Computed values

At the PBE level, NaCaLaI6 [P312] shows a formation enthalpy of -1.60 eV atom⁻¹.